EAM (force field) gives Ti3Co2Cu [P4/mmm, #123] (-3% biaxial strain in the (001) plane) an energy relative to the unstrained cell of 0.578 meV/atom and a mean in-plane stress, positive in tension of -0.279 GPa. DFT-LDA predicts that CaBi [P63/mmc, #194] (+1.6% biaxial strain in the (0001) plane, other dimensions held) (remark: doubtful) has an energy relative to the unstrained cell of 4.153 meV/atom. GGA-PBEsol gives KCdSbCl6 [P312, #149] (-1% biaxial strain in the (0001) plane) an energy relative to the unstrained cell of 0.599 meV/atom and a mean in-plane stress, positive in tension of -0.311 GPa. r²SCAN gives chalcopyrite ZnSnN2 (+2% uniaxial strain along [001], other dimensions held) an energy relative to the unstrained cell of 3.441 meV/atom and a uniaxial stress, positive in tension of 4.240 GPa. GGA-PBEsol gives PbTi2SnO6 [Amm2, #38] (+2.4% biaxial strain in the (001) plane) an energy relative to the unstrained cell of 5.588 meV/atom and a mean in-plane stress, positive in tension of 2.945 GPa. MACE-MPA-0 (machine-learned potential) predicts that zinc-blende GaSb [F-43m, #216] (+4.5% shear strain between [110] and [001]) has an energy relative to the unstrained cell of 6.755 meV/atom and a shear stress of 1.607 GPa. TM predicts that BaSrCa2P2O [I4mm] (-1% uniaxial strain along [001]) has an energy relative to the unstrained cell of 0.824 meV/atom and a uniaxial stress, positive in tension of -0.949 GPa. DFT-LDA predicts that AlSiP [P3m1, #156] (-1.5% uniaxial strain along [0001]) has an energy relative to the unstrained cell of 2.314 meV/atom and a uniaxial stress, positive in tension of -2.469 GPa. DFT-LDA gives Mg2AgGaTe4 [I-42m, #121] (+1.5% uniaxial strain along [001]) an energy relative to the unstrained cell of 0.573 meV/atom and a uniaxial stress, positive in tension of 0.429 GPa. r²SCAN gives zinc-blende GaN (+0.75% uniaxial strain along [111]) an energy relative to the unstrained cell of 0.723 meV/atom and a uniaxial stress, positive in tension of 2.860 GPa. r²SCAN predicts that GeSi7 [P-4m2, #115] (+4.5% biaxial strain in the (001) plane) has an energy relative to the unstrained cell of 42.45 meV/atom and a mean in-plane stress, positive in tension of 6.885 GPa. r²SCAN predicts that Li2AlGaI8 [C2] (+0.75% uniaxial strain along [001]) has an energy relative to the unstrained cell of 0.039 meV/atom and a uniaxial stress, positive in tension of 0.040 GPa. GGA-PBEsol gives MgZn2In2Se6 [P1, #1] (+2% biaxial strain in the (100) plane) an energy relative to the unstrained cell of 4.208 meV/atom and a mean in-plane stress, positive in tension of 1.286 GPa. r²SCAN gives Al2AsSb [R3m, #160] (+1% uniaxial strain along [0001]) an energy relative to the unstrained cell of 0.957 meV/atom and a uniaxial stress, positive in tension of 1.171 GPa. GGA-PBEsol predicts that hexagonal La2O3 [P-3m1] (+1.5% uniaxial strain along [1-100], other dimensions held) has an energy relative to the unstrained cell of 2.341 meV/atom and a uniaxial stress, positive in tension of 3.102 GPa. PET-MAD-S 1.6 (machine-learned potential) gives ZrAl3-type Pd3In [I4/mmm] (+2% biaxial strain in the (100) plane, other dimensions held) an energy relative to the unstrained cell of 11.28 meV/atom and a mean in-plane stress, positive in tension of 5.421 GPa. Stillinger-Weber (force field) gives HgZnSSe [P3m1] (+3% biaxial strain in the (0001) plane) an energy relative to the unstrained cell of 15.26 meV/atom and a mean in-plane stress, positive in tension of 3.430 GPa. r²SCAN predicts that Ag3As11 [Cm, #8] (+2% biaxial strain in the (001) plane) has an energy relative to the unstrained cell of 4.282 meV/atom. r2SCAN+D4 gives CuBC4N4 [P-43m, #215] (-1.5% uniaxial strain along [001]) an energy relative to the unstrained cell of 0.127 meV/atom and a uniaxial stress, positive in tension of -0.171 GPa. GGA-PBEsol predicts that CsAg2RhF6 [R-3, #148] (+0.8% uniaxial strain along [11-20]) has an energy relative to the unstrained cell of 0.094 meV/atom and a uniaxial stress, positive in tension of 0.218 GPa. BLYP predicts that Ga2Se2Te [I41md] (+3% biaxial strain in the (100) plane) has an energy relative to the unstrained cell of 7.212 meV/atom and a mean in-plane stress, positive in tension of 1.191 GPa. PET-OMAD-S+D3(BJ) (machine-learned potential) gives AuIrS2 [R-3m, #166] (+2% uniaxial strain along [0001], other dimensions held) an energy relative to the unstrained cell of 7.478 meV/atom and a uniaxial stress, positive in tension of 6.412 GPa. SG4 predicts that Zn3Ga2Se6 [R3] (+2% uniaxial strain along [0001]) has an energy relative to the unstrained cell of 2.488 meV/atom and a uniaxial stress, positive in tension of 1.818 GPa. r²SCAN predicts that MgCdTe2 [R3m, #160] (-3% uniaxial strain along [0001], other dimensions held) has an energy relative to the unstrained cell of 6.619 meV/atom and a uniaxial stress, positive in tension of -1.968 GPa. r²SCAN predicts that chalcopyrite AgGaS2 (+1.5% biaxial strain in the (110) plane) has an energy relative to the unstrained cell of 3.179 meV/atom and a mean in-plane stress, positive in tension of 1.569 GPa. PET-OMat-S+D3(BJ) (machine-learned potential) gives ceria (CeO2) [Fm-3m] (-0.75% uniaxial strain along [001]) an energy relative to the unstrained cell of 0.705 meV/atom and a uniaxial stress, positive in tension of -2.254 GPa. PET-MAD-S 1.6 (machine-learned potential) predicts that ThSiSe [I4/mmm, #139] (+1.5% shear strain between [110] and [001]) has an energy relative to the unstrained cell of 1.064 meV/atom and a shear stress of 0.955 GPa. r²SCAN predicts that beta-Ga2O3 [C2/m] (+1.5% biaxial strain in the (010) plane) has an energy relative to the unstrained cell of 5.436 meV/atom and a mean in-plane stress, positive in tension of 5.442 GPa. GGA-PBEsol gives Ga4AsPSb2 [I-4, #82] (+1.5% uniaxial strain along [100], other dimensions held) an energy relative to the unstrained cell of 1.697 meV/atom and a uniaxial stress, positive in tension of 1.462 GPa. GGA-PBEsol predicts that GaAl3P2Sb2 [R3m] (+2.4% shear strain between [11-20] and [1-100]) has an energy relative to the unstrained cell of 1.210 meV/atom and a shear stress of 0.762 GPa. PBEsol+U gives NaZn2GaO4 [I-42m, #121] (+2% biaxial strain in the (110) plane, other dimensions held) an energy relative to the unstrained cell of 6.908 meV/atom and a mean in-plane stress, positive in tension of 4.970 GPa. r2SCAN+rVV10 predicts that In4SnO8 [C2/m, #12] (-2.4% uniaxial strain along [001], other dimensions held) has an energy relative to the unstrained cell of 4.986 meV/atom and a uniaxial stress, positive in tension of -4.824 GPa.